Computed values

hexagonal TiCrB4 (space group P6/mmm) | DFT-r2SCAN | magnetic moment per atom 0.3 μB/atom
ZrTi16Fe15 (space group Fm-3m) | DFT-r2SCAN | magnetic moment per atom 0.2 μB/atom
trigonal Tl4P2O7 (space group P-3m1) | DFT-r2SCAN | magnetic moment per atom 0.0 μB/atom
monoclinic Ga3AsTe3 (space group Cm) | r²SCAN+rVV10 | magnetic moment per atom 0.0 μB/atom
CuIn2PS2 (space group I-4m2) | r²SCAN+rVV10 | magnetic moment per atom 0.0 μB/atom
monoclinic Sr8Ca15YSb16 (space group Cm) | HSEsol | magnetic moment per atom 0.0 μB/atom
monoclinic ScIrO4 (space group P21/c) | r²SCANh | magnetic moment per atom 0.0 μB/atom
hexagonal LaCl3 (space group P63/m) | DFT-r2SCAN | magnetic moment per atom 0.0 μB/atom
Ba2Mn(AsO4)2 (space group P21/c) | r²SCAN+U | magnetic moment per atom 0.0 μB/atom
Hg3In2Se3S3 (space group R3) | r²SCAN+rVV10 | magnetic moment per atom 0.0 μB/atom
cubic MgRh3 (space group Pm-3m) | DFT-r2SCAN | magnetic moment per atom 0.0 μB/atom
thiourea (CH4N2S) (space group Pnma) | r²SCAN+rVV10 | magnetic moment per atom 0.0 μB/atom
tetragonal Cu2MgGeSe4 (space group I-42m) | DFT-r2SCAN | magnetic moment per atom 0.0 μB/atom
hexagonal Cu5Si (space group P-62m) | DFT-r2SCAN | magnetic moment per atom 0.0 μB/atom
Er4PdTe3 (space group Cmmm) | r²SCAN+rVV10 (remark: 4f moments left out) | magnetic moment per atom 0.0 μB/atom
rhombohedral ScSbSe3 (space group R3m) | vdW-DF3-opt2 | magnetic moment per atom 0.0 μB/atom
Cu2MnGeSe4 (space group Pmn21) | DFT-r2SCAN | magnetic moment per atom 0.0 μB/atom
tetragonal Cs2AsCl5 (space group I4mm) | r²SCAN+rVV10 | magnetic moment per atom 0.0 μB/atom
monoclinic Sr17Cu18AuP18 (space group C2) | DFT-r2SCAN | magnetic moment per atom 0.0 μB/atom
GdMgIn (space group P-62m) | DFT-r2SCAN | magnetic moment per atom 0.0 μB/atom
triclinic NaAg23S8F8 (space group P1) | DFT-r2SCAN | magnetic moment per atom 0.0 μB/atom
double perovskite Sr2CdWO6 (space group P21/c) | DFT-r2SCAN | magnetic moment per atom 0.0 μB/atom
NaInSe2 (space group R-3m) | r²SCANh | magnetic moment per atom 0.0 μB/atom
rhombohedral Co4In3Sn (space group R-3m) | DFT-r2SCAN | magnetic moment per atom 0.4 μB/atom
monoclinic Bi3InTe4 (space group Pm) | r²SCAN+rVV10 | magnetic moment per atom 0.0 μB/atom
tetragonal CeRh2Au (space group P4/mmm) | DFT-r2SCAN | magnetic moment per atom 0.0 μB/atom
monoclinic Cu2CdSiTe2S2 (space group C2) | DFT-r2SCAN | magnetic moment per atom 0.0 μB/atom
tetragonal TiZn2In (space group P4/mmm) | r²SCAN+rVV10 | magnetic moment per atom 0.0 μB/atom
SrS2 (space group I4/mcm) | r²SCAN+rVV10 | magnetic moment per atom 0.0 μB/atom
triclinic Ni5(PO4)4 (space group P-1) | DFT-r2SCAN | magnetic moment per atom 0.3 μB/atom
cubic PtSi2 (space group Fm-3m) | DFT-r2SCAN | magnetic moment per atom 0.0 μB/atom
tetragonal Ba2SrSc2O6 (space group I4/mmm) | DFT-r2SCAN | magnetic moment per atom 0.0 μB/atom